Computed values

We ran HSE06 + one-dimensional multiphonon theory on the vacancy–C complex (Vac_O–C_O) in baddeleyite-type HfO2 (4-fold Hf-coordinated O site (mean distance 2.20 Å) and 3-fold Hf-coordinated O site (mean distance 2.08 Å), total magnetic moment 0 μB for q = +2 and 1 μB for q = +1, metastable configuration for q = +1) (remark: it has rearranged away from the named sites; one charge is never the lowest (negative U); one vibration describes it poorly; from an extrapolated curve; near or past the s-wave limit, so it only shows fast capture; such values missed their lab check badly, and real capture can be far faster) and found that its direct multiphonon electron capture cross-section at room temperature, charge state +2 is 2.9e-13 cm², its direct multiphonon electron capture cross-section at 150 K, charge state +2 is 5.7e-13 cm², its direct multiphonon electron capture cross-section at 450 K, charge state +2 is 1.9e-13 cm², its direct multiphonon electron capture coefficient at room temperature for the defect in charge state +2 is 2.7e-06 cm³/s and its apparent activation energy for thermally activated electron capture, from σn(T) near 300 K, capture at charge +2 is -0.03 eV.
We ran r2SCAN + one-dimensional multiphonon theory with HSE06 coupling on a Cu substitutional on B in cubic BN (net spin 1 μB at charge -1 and 0 μB at charge -2) (remark: other routes probably dominate; such values missed their lab check badly, and real capture can be far faster) and found that its direct multiphonon electron capture cross-section at room temperature, charge state -1 is 5.8e-23 cm².